Computed values

ωB97M-V//PBE0-D3(BJ) gives the gas-phase reaction Al(hfac)(CH3)2 → Al(CH3)2 + hfac (hfac: hexafluoroacetylacetonate) (remark: not checked against measurements) a ΔH_rxn at 298 K of 589.4 kJ/mol.